Within a collision-limit estimate on r2SCAN-D4//PBE0-D3(BJ), the gas-phase reaction Ti(tBu)(NMe2)3 → Ti(NMe2)3 + tBu (remark: not checked against measurements) is found to have an upper-limit estimate of log10(k_∞ / s⁻¹) at T = 200 °C of -2.5, an upper-limit estimate of log10(k_∞ / s⁻¹) at T = 300 °C of 1.4 and an upper-limit estimate of log10(k_∞ / s⁻¹) at T = 400 °C of 4.2.
Within a collision-limit estimate on r2SCAN-D4//PBE0-D3(BJ), the gas-phase reaction BH2(SiMe3) → BH2 + SiMe3 (remark: not checked against measurements) is found to have an upper-limit estimate of log10(k_∞ / s⁻¹) at T = 200 °C of -19.4, an upper-limit estimate of log10(k_∞ / s⁻¹) at T = 300 °C of -12.9 and an upper-limit estimate of log10(k_∞ / s⁻¹) at T = 400 °C of -8.4.
the gas-phase reaction [InF]2 → 2 InF was studied in a collision-limit estimate on r2SCAN-D4//PBE0-D3(BJ) (remark: not checked against measurements), where its upper-limit estimate of log10(k_∞ / s⁻¹) at T = 200 °C equals 0.9, its upper-limit estimate of log10(k_∞ / s⁻¹) at T = 300 °C equals 3.6 and its upper-limit estimate of log10(k_∞ / s⁻¹) at T = 400 °C equals 5.5.
Within a collision-limit estimate on ωB97M(2)//PBE0-D3(BJ), the gas-phase reaction GaH2(iPr) → GaH2 + iPr (remark: not checked against measurements) is found to have an upper-limit estimate of log10(k_∞ / s⁻¹) at T = 200 °C of -12.6, an upper-limit estimate of log10(k_∞ / s⁻¹) at T = 300 °C of -7.2 and an upper-limit estimate of log10(k_∞ / s⁻¹) at T = 400 °C of -3.4.
Within a collision-limit estimate on PBE0-D3(BJ), the gas-phase reaction CoCp(vtms)(CO) → CoCp(CO) + SiMe3(vinyl) (vtms: vinyltrimethylsilane) (remark: not checked against measurements) is found to have an upper-limit estimate of log10(k_∞ / s⁻¹) at T = 200 °C of 10.6 and an upper-limit estimate of log10(k_∞ / s⁻¹) at T = 300 °C of 12.4.
Within a collision-limit estimate on CCSD(T)//PBE0-D3(BJ), the gas-phase reaction Al(SiCl3)Cl2 → AlCl2 + SiCl3 (remark: not checked against measurements) is found to have an upper-limit estimate of log10(k_∞ / s⁻¹) at T = 200 °C of -14.1, an upper-limit estimate of log10(k_∞ / s⁻¹) at T = 300 °C of -8.4 and an upper-limit estimate of log10(k_∞ / s⁻¹) at T = 400 °C of -4.4.
Within a collision-limit estimate on ωB97M(2)//PBE0-D3(BJ), the gas-phase reaction Y(OMe)3 → Y(OMe)2 + OMe (remark: not checked against measurements) is found to have an upper-limit estimate of log10(k_∞ / s⁻¹) at T = 200 °C of -32.3, an upper-limit estimate of log10(k_∞ / s⁻¹) at T = 300 °C of -23.6 and an upper-limit estimate of log10(k_∞ / s⁻¹) at T = 400 °C of -17.5.
Within a collision-limit estimate on r2SCAN-D4//PBE0-D3(BJ), the gas-phase reaction Cu(nacnac)(PH3) → Cu(nacnac) + PH3 (nacnac: N,N'-dimethyl-2,4-pentanediiminato) (remark: not checked against measurements) is found to have an upper-limit estimate of log10(k_∞ / s⁻¹) at T = 200 °C of 2.5, an upper-limit estimate of log10(k_∞ / s⁻¹) at T = 300 °C of 5.0 and an upper-limit estimate of log10(k_∞ / s⁻¹) at T = 400 °C of 6.8.